Calculations on Ba2Pt3IrO12 in C2/m with r²SCAN yield a net magnetization of 0.062 T and a spin polarization at the Fermi level of 16 %.
Calculations on Mo₂CrTe₆ in C2/m with r2SCAN+rVV10 yield a DOS at the Fermi level (SOC included) of 0.32 per eV per atom.
With r2SCAN+rVV10, we obtain for Cs5HgBi2 in C2/c a principal component of the electric field gradient at the bismuth site of 52.4 ×10²¹ V/m², a Bi quadrupolar asymmetry parameter ηQ of 0.22, a Bi NQCC (absolute value) of 535 MHz and a Bi NQR frequency ν_NQR (highest line) of 88.7 MHz.
Calculations on InZrRu₂ in Fm3̄m with r²SCAN yield an elastic stiffness constant C11 of 279 GPa, an elastic stiffness constant C12 of 145 GPa and an elastic stiffness constant C44 of 89.2 GPa.
Calculations on SnDyGe in Cmcm with r²SCAN yield a DOS at EF of 0.40 per eV per atom.
Calculations on Ru₂BaAsP in I4mm with HSE06 yield a theoretical electronic band gap of 0.00 eV.
Calculations on NiCoNb₄ in I422 with r²SCAN yield a bulk elastic modulus of 207 GPa.
Calculations on Ce2PuO6 in P-3m1 with r²SCAN yield an electron DOS effective mass of 9.1 m_e, an effective density of states for electrons at room temperature of 6.9e+20 cm^-3, an energy offset of the next same-spin conduction band of 0.02 eV, an energy offset to the CBM of the other spin channel of 0.07 eV, an effective mass of holes of 9.0 m_e and a hole DOS mass mdh of 5.1 m_e.
Calculations on Al₁₂NiCr in Amm2 with r²SCAN yield a magnetization M of 0.00 μ_B/atom.
With r²SCAN, we obtain for CoGd₂Ge₂ in C2/m (remark: metallic, and in good metals electrons carry most of the heat) a Pugh ratio (K/G) of 1.41, a longitudinal wave velocity of 4.40 km/s, a shear wave velocity of 2.66 km/s, a Debye velocity of 2.94 km/s, a TD of 320 K and a minimum lattice thermal conductivity of 0.72 W m⁻¹ K⁻¹.
Calculations on Ir₅CoFe₄ in Pmmm with r²SCAN yield an elastic stiffness constant C11 of 417 GPa, an elastic stiffness constant C12 of 228 GPa, an elastic stiffness constant C13 of 92.6 GPa, an elastic stiffness constant C22 of 331 GPa, an elastic stiffness constant C23 of 235 GPa and an elastic stiffness constant C33 of 424 GPa.
With r²SCAN, we obtain for Ga₂Ti₆C in P4/mmm an optical dielectric constant (real part, 633 nm) of 7.8 and an imaginary permittivity ε″ at 633 nm of 21.